| crystal | method | result |
|---|---|---|
| Sr3SiO(100)/LaSb5O12(10-14) | r2SCAN+rVV10 | minimum distance across the interface d_min 2.12 Å |
| Pm-3n Nb3Au(100) on Pnma Sb2Se3(100) | r2SCAN+rVV10 | minimum distance across the interface d_min 2.50 Å; interface dipole potential -0.870 eV |
| Pb(111)/YInO3(11-20) | r2SCAN+rVV10 | minimum distance across the interface d_min 2.34 Å; interface dipole potential 0.235 eV |
| RuAl(110)/SrMg2As2(10-11) | r2SCAN+rVV10 | minimum distance across the interface d_min 2.56 Å; interface dipole potential 2.13 eV |
| P-3m1 SiTe2(0001) on F-43m SiC(110) | r2SCAN+rVV10 | minimum distance across the interface d_min 2.16 Å; interface dipole potential -0.325 eV |
| ZrRh3(100)/GaSb(100) | r2SCAN+rVV10 | minimum distance across the interface d_min 2.40 Å |
| V3B4(001)/GaAs(110) | r2SCAN+rVV10 | minimum distance across the interface d_min 2.37 Å; interface dipole potential -0.307 eV |
| Bi2Ir2O7(111)/Li3P(0001) | r2SCAN+rVV10 | minimum distance across the interface d_min 1.88 Å; interface dipole potential 1.47 eV |
| Cmce Bi2TeO6(010) on F-43m AlP(100) | r2SCAN+rVV10 | minimum distance across the interface d_min 1.82 Å; interface dipole potential -1.23 eV |
| Au(100)/PbSe(100), lattice match 2 | r2SCAN+rVV10 | minimum distance across the interface d_min 2.71 Å; interface dipole potential 0.904 eV |
| HfGe2(010)/Cd2GeAs4(001) | r2SCAN+rVV10 | minimum distance across the interface d_min 2.72 Å; interface dipole potential 0.100 eV |
| ScGe(010)/BaSrTi2O6(110) [perovskite (100)] | r2SCAN+rVV10 | minimum distance across the interface d_min 2.15 Å; interface dipole potential -1.12 eV |